formula  case  theory  remark  result
CoCp2 adsorbed on bare rutile TiO2(110)  intact molecule, surface coverage 0.87 nm^-2  r²SCAN+rVV10  the gap nearly closes, so it's sensitive to the cell and method  surface preparation energy (distortion to the adsorption geometry) 0.21 eV; adsorbate deformation energy 0.18 eV; adsorbate-surface interaction energy relative to the deformed fragments -1.79 eV; nonlocal correlation contribution to the adsorption energy (dispersion) -0.52 eV
α-cristobalite SiO2(101) with 4.9 single silanols per nm²  band of the bend of OH bonded to Hf and Si (mixed with the bend of OH bonded to Hf; Hf-O stretch of OH bonded to Hf; the lower in wavenumber of 2 such; 2 modes per cell) at the reacting site before the step Hf-O-H* + SiMe3(NMe2) → Hf-O-SiMe3* + HNMe2 (earlier: HfCl4 binds at O-H and loses Cl as HCl, then H2O replaces the grafted group's Cl with OH, releasing HCl (three times)), 1.6 nm² cell  rev-vdW-DF2  not checked against measurements; less sure, as it couples to atoms that were held  IR band intensity per simulation cell (electric field along the surface normal) 18 km/mol